1. intermetallic Ca2Pd3AgSn4 (P-4m2): r2SCAN Im ε_inter at ħω = 0.5 eV 73, Im ε_inter at ħω = 0.75 eV 33, Im ε_inter at ħω = 1 eV 24, Im ε_inter at ħω = 1.25 eV 22, Im ε_inter at ħω = 1.5 eV 20, Im ε_inter at ħω = 2 eV 7.9
2. LaAg4In8 (I4/mmm): r2SCAN Im ε_inter at ħω = 3 eV 12, Im ε_inter at ħω = 5 eV 2.6
3. Sr2MgZn2 (C2/c): r2SCAN Im ε_inter at ħω = 3 eV 3.3, Im ε_inter at ħω = 5 eV 2.8
4. CaRuGe (calcium ruthenium germanide) (P4/nmm): r2SCAN Im ε_inter at ħω = 3 eV 11, Im ε_inter at ħω = 5 eV 8.9
5. intermetallic Hf4ZnAl (C2/m): r2SCAN Im ε_inter at ħω = 3 eV 17, Im ε_inter at ħω = 5 eV 7.9
6. Hf3Ru2Au (P4/mmm): r2SCAN Im ε_inter at ħω = 0.5 eV 40, Im ε_inter at ħω = 0.75 eV 29, Im ε_inter at ħω = 1 eV 41, Im ε_inter at ħω = 1.25 eV 30, Im ε_inter at ħω = 1.5 eV 23, Im ε_inter at ħω = 2 eV 16
7. BaCaAl4 (P-3m1): r2SCAN Im ε_inter at ħω = 3 eV 13, Im ε_inter at ħω = 5 eV 4.5
8. intermetallic La2CuZn (Fm-3m): r2SCAN Im ε_inter at ħω = 0.5 eV 38, Im ε_inter at ħω = 0.75 eV 30, Im ε_inter at ħω = 1 eV 21, Im ε_inter at ħω = 1.25 eV 25, Im ε_inter at ħω = 1.5 eV 24, Im ε_inter at ħω = 2 eV 19
9. La4As2PTe (P2/m): r2SCAN+rVV10 Im ε_inter at ħω = 0.5 eV 2.8, Im ε_inter at ħω = 0.75 eV 0.51, Im ε_inter at ħω = 1 eV 0.25, Im ε_inter at ħω = 1.25 eV 0.62, Im ε_inter at ħω = 1.5 eV 2.0, Im ε_inter at ħω = 2 eV 6.2
10. Y6BiSe5 (C2/m): r2SCAN+rVV10 Im ε_inter at ħω = 3 eV 5.5, Im ε_inter at ħω = 5 eV 6.7
11. intermetallic Mg15Zn (P-6m2): r2SCAN Im ε_inter at ħω = 3 eV 2.3, Im ε_inter at ħω = 5 eV 0.42
12. intermetallic Mg6PdCd2 (P-62m): r2SCAN Im ε_inter at ħω = 3 eV 5.1, Im ε_inter at ħω = 5 eV 1.7
13. Zr3IrC (zirconium iridium carbide) (Cmcm): r2SCAN Im ε_inter at ħω = 0.5 eV 77, Im ε_inter at ħω = 0.75 eV 45, Im ε_inter at ħω = 1 eV 36, Im ε_inter at ħω = 1.25 eV 32, Im ε_inter at ħω = 1.5 eV 26, Im ε_inter at ħω = 2 eV 20
14. intermetallic BaPt2Au (R-3m): r2SCAN Im ε_inter at ħω = 0.5 eV 14, Im ε_inter at ħω = 0.75 eV 6.5, Im ε_inter at ħω = 1 eV 4.1, Im ε_inter at ħω = 1.25 eV 4.2, Im ε_inter at ħω = 1.5 eV 5.0, Im ε_inter at ħω = 2 eV 5.8
15. Ti2Si2AsSe (P4mm): r2SCAN Im ε_inter at ħω = 0.5 eV 36, Im ε_inter at ħω = 0.75 eV 25, Im ε_inter at ħω = 1 eV 18, Im ε_inter at ħω = 1.25 eV 17, Im ε_inter at ħω = 1.5 eV 16, Im ε_inter at ħω = 2 eV 20
16. intermetallic CaZn4Ga3 (P4/mmm): r2SCAN Im ε_inter at ħω = 3 eV 21, Im ε_inter at ħω = 5 eV 4.6
17. CaNiAgGe2 (calcium nickel silver germanide) (I-4m2): r2SCAN Im ε_inter at ħω = 3 eV 11, Im ε_inter at ħω = 5 eV 7.5
18. intermetallic Zn2Ga2Sn (I4/mmm): r2SCAN Im ε_inter at ħω = 3 eV 11, Im ε_inter at ħω = 5 eV 2.2
19. Ni6GaAs (nickel gallium arsenide) (P4/mmm): r2SCAN Im ε_inter at ħω = 0.5 eV 37, Im ε_inter at ħω = 0.75 eV 49, Im ε_inter at ħω = 1 eV 67, Im ε_inter at ħω = 1.25 eV 69, Im ε_inter at ħω = 1.5 eV 60, Im ε_inter at ħω = 2 eV 27
20. BaAu2Ga6 (P4/mmm): r2SCAN Im ε_inter at ħω = 0.5 eV 141, Im ε_inter at ħω = 0.75 eV 91, Im ε_inter at ħω = 1 eV 46, Im ε_inter at ħω = 1.25 eV 34, Im ε_inter at ħω = 1.5 eV 25, Im ε_inter at ħω = 2 eV 21
21. intermetallic MgRhAuZn (F-43m): r2SCAN Im ε_inter at ħω = 0.5 eV 36, Im ε_inter at ħω = 0.75 eV 17, Im ε_inter at ħω = 1 eV 12, Im ε_inter at ħω = 1.25 eV 12, Im ε_inter at ħω = 1.5 eV 13, Im ε_inter at ħω = 2 eV 11
22. intermetallic Co5Pt (Cmmm): r2SCAN Im ε_inter at ħω = 0.5 eV 91, Im ε_inter at ħω = 0.75 eV 74, Im ε_inter at ħω = 1 eV 43, Im ε_inter at ħω = 1.25 eV 32, Im ε_inter at ħω = 1.5 eV 26, Im ε_inter at ħω = 2 eV 22
23. Sr2AlSn (P21/m): r2SCAN Im ε_inter at ħω = 3 eV 11, Im ε_inter at ħω = 5 eV 5.7
24. intermetallic Mg8Zn2Ga (C2/m): r2SCAN Im ε_inter at ħω = 0.5 eV 108, Im ε_inter at ħω = 0.75 eV 54, Im ε_inter at ħω = 1 eV 51, Im ε_inter at ħω = 1.25 eV 67, Im ε_inter at ħω = 1.5 eV 50, Im ε_inter at ħω = 2 eV 26
25. AuY8Se4S3 (R-3m): r2SCAN Im ε_inter at ħω = 3 eV 3.7, Im ε_inter at ħω = 5 eV 5.4
26. intermetallic ThRu (Cmcm): r2SCAN Im ε_inter at ħω = 3 eV 23, Im ε_inter at ħω = 5 eV 13
27. intermetallic Sr2Pd3InGa4 (P-4m2): r2SCAN Im ε_inter at ħω = 3 eV 5.5, Im ε_inter at ħω = 5 eV 5.1
28. intermetallic V2WAl (P4/mmm): r2SCAN Im ε_inter at ħω = 3 eV 23, Im ε_inter at ħω = 5 eV 9.9
29. Sc4Ni2AlGe4 (scandium nickel aluminum germanide) (C2/m): r2SCAN Im ε_inter at ħω = 3 eV 14, Im ε_inter at ħω = 5 eV 9.7
30. intermetallic Ru2ZnSn (Fm-3m): r2SCAN Im ε_inter at ħω = 0.5 eV 30, Im ε_inter at ħω = 0.75 eV 12, Im ε_inter at ħω = 1 eV 4.5, Im ε_inter at ħω = 1.25 eV 2.7, Im ε_inter at ħω = 1.5 eV 3.1, Im ε_inter at ħω = 2 eV 9.5
31. BaLaMg2 (Pmm2): r2SCAN Im ε_inter at ħω = 0.5 eV 68, Im ε_inter at ħω = 0.75 eV 45, Im ε_inter at ħω = 1 eV 29, Im ε_inter at ħω = 1.25 eV 25, Im ε_inter at ħω = 1.5 eV 19, Im ε_inter at ħω = 2 eV 14
32. intermetallic MgTiRh (P4/nmm): r2SCAN Im ε_inter at ħω = 3 eV 14, Im ε_inter at ħω = 5 eV 8.4